Q: What does r2SCAN meta-GGA give for a neutral H interstitial in V4SbSe8 [I-4m2] (26-atom cell, from the pure elements) (remark: doubtful: it includes the strain energy of another functional's geometry)?
A: The defect formation energy is 0.70 eV.

Q: What does DFT-LDA give for a neutral Mg interstitial in MgSn2O3 [Pmmn] (24-atom cell, from the pure elements) (remark: doubtful: it includes the strain energy of another functional's geometry)?
A: The defect formation energy is -0.50 eV.

Q: What does r²SCAN+SOC give for a neutral Cu vacancy (next to 12 Cu) in AgCu3 [P4/mmm] (32-atom cell, Cu-rich)?
A: The defect formation energy is 1.07 eV.

Q: What does r2SCAN meta-GGA give for a neutral Ba vacancy in BaCaMg [I4mm] (27-atom cell, from the pure elements)?
A: The defect formation energy is 1.42 eV.

Q: What does r2SCAN meta-GGA give for the v_Ta× defect (site 1 of 3) in Hf₃Ta₄NbC₈ [No. 10] (32-atom cell, from the pure elements)?
A: The defect formation energy is 5.73 eV.

Q: What does r2SCAN meta-GGA give for a neutral Co vacancy (next to 6 Co and 6 Cu) in Co4NiCu3 [R-3m] (32-atom cell, from the pure elements)?
A: The defect formation energy is 1.31 eV.

Q: What does r²SCAN+SOC give for the Ir_Sc× defect (14-fold site) in Sc₃Ir₂Cu [No. 123] (24-atom cell, from the pure elements)?
A: The defect formation energy is 1.79 eV.

Q: What does r2SCAN meta-GGA give for a neutral Al-on-In antisite in InAl5P2As4 [P3m1] (48-atom cell, from the pure elements)?
A: The defect formation energy is -0.80 eV.

Q: What does r2SCAN meta-GGA give for the In_Sr× defect in SrLaIn [No. 194] (36-atom cell, from the pure elements)?
A: The defect formation energy is -0.21 eV.

Q: What does DFT (PBEsol) give for the Hᵢ× defect in LaAgOSe [No. 129] (32-atom cell, from the pure elements)?
A: The defect formation energy is 1.94 eV.

Task: estimate the r2SCAN meta-GGA result for a neutral Co vacancy (next to 1 Al, 4 Co and 7 Cu) in Co4Cu7Al [Cm] (36-atom cell, from the pure elements) (remark: doubtful: it includes the strain energy of another functional's geometry).
Answer: defect formation energy 0.88 eV

Q: What does vdW-DF2 give for the v_Si× defect in Cu₅Si (pentacopper silicide) [No. 189] (36-atom cell, Si-rich) (remark: doubtful: it includes the strain energy of another functional's geometry)?
A: The defect formation energy is -0.63 eV.

Task: estimate the r2SCAN meta-GGA result for the v_Ge× defect in La₂AlGe₂ [No. 127] (30-atom cell, from the pure elements).
Answer: defect formation energy 1.68 eV

Q: What does r²SCAN+rVV10 give for the v_P× defect in CrPd₅P [No. 123] (28-atom cell, from the pure elements)?
A: The defect formation energy is 3.33 eV.

Q: What does r2SCAN meta-GGA give for the Ta_Nb× defect in Ta₄Nb₂C₃ [No. 157] (27-atom cell, from the pure elements)?
A: The defect formation energy is -0.16 eV.

Q: What does optB88-vdW give for a neutral Ba vacancy (9-fold site) in Ba8Bi5Se [I-4] (28-atom cell, from the pure elements) (remark: doubtful: it includes the strain energy of another functional's geometry)?
A: The defect formation energy is 3.07 eV.